Computed values

| crystal | symmetry | system | functional | remark | formation energy [eV per atom] |
|---|---|---|---|---|---|
| In2NbVO8 | No. 82 | - | SCAN | - | -2.40 |
| Hf5Rh4Zn | No. 123 | - | MACE-MPA-0 (machine-learned potential) | - | -0.74 |
| Hf4ZrSe8Te2 | No. 8 | - | r2SCAN+D3(BJ)-ATM | doubtful: it includes the strain energy of another functional's geometry | -1.44 |
| Ir3Zn7 | No. 12 | - | LDA | doubtful: it includes the strain energy of another functional's geometry | -0.24 |
| MgCdZn2S4 | No. 156 | - | r2SCAN | - | -1.08 |
| Ta3WMo2 | No. 123 | - | GAM | doubtful: it includes the strain energy of another functional's geometry | -0.13 |
| Sc4SiGeO10 | No. 119 | - | MACE-MPA-0 (machine-learned potential) | - | -3.20 |
| Sn2Pt2SSe7 | No. 8 | two-dimensional crystal, layer count 1 | r2SCAN | doubtful: it includes the strain energy of another functional's geometry | -0.44 |
| NbSnS2Se2 | C2/m | sheet, 1 layer | HSE06+D3(BJ) | doubtful: it includes the strain energy of another functional's geometry | -0.56 |
| Ni2CuAl3 | No. 123 | - | PBEsol | - | -0.54 |
| Ag2Cu3 | P4/nmm | - | vdW-DF-cx | doubtful: it includes the strain energy of another functional's geometry | 0.05 |
| Al2In4N4SbP | No. 8 | - | HSE06 | - | -0.17 |
| V3Sn5Ge | C2 | - | PBEsol | - | 0.04 |
| BaIrO4 | No. 15 | - | r2SCAN | - | -1.58 |
| HfMnPd6 | P63/mmc | - | PBEsol | - | -0.52 |
| CaAu2Al | No. 194 | - | HSE06 | doubtful: it includes the strain energy of another functional's geometry | -0.65 |
| V3SiC | No. 62 | - | r2SCAN | - | -0.68 |
| TiRh2Al | No. 139 | - | LDA | doubtful: it includes the strain energy of another functional's geometry | -1.00 |
| Ti4CP2N | P-3m1 | - | r2SCAN | - | -1.37 |
| Zr4Ti4Cu3Ag | I4mm | - | PET-OMat-S (machine-learned potential) | - | -0.05 |
| RbKZnSi | No. 38 | - | SevenNet-0+D3(BJ) (machine-learned potential) | - | 0.00 |
| CuSbS | No. 62 | - | r2SCAN | - | -0.21 |
| Mn2Fe | No. 12 | - | PBEsol | - | -0.07 |
| SrMg2As2 | No. 164 | - | r2SCAN | - | -1.17 |
| Sr4O3 | No. 215 | - | N12 | - | -2.06 |
| ZrRuFeSn | No. 216 | - | vdW-DF-cx | doubtful: it includes the strain energy of another functional's geometry | -0.45 |
| TaPdTe5 | No. 63 | two-dimensional crystal, layer count 1 | r2SCAN+D3(BJ) | - | -0.25 |
| FeCo3Ga2 | P-3m1 | - | HSE06 | doubtful | -0.27 |
| CuZnAs | P63mc | - | SCAN+rVV10 | doubtful: it includes the strain energy of another functional's geometry | -0.06 |
| HfCo2Ga | No. 194 | - | TM | doubtful: it includes the strain energy of another functional's geometry | -0.39 |
| Hf3Ta3W2C8 | P2/m | - | MACE-MPA-0 (machine-learned potential) | - | -0.62 |
| Fe5Co3 | No. 139 | - | r2SCAN | - | -0.19 |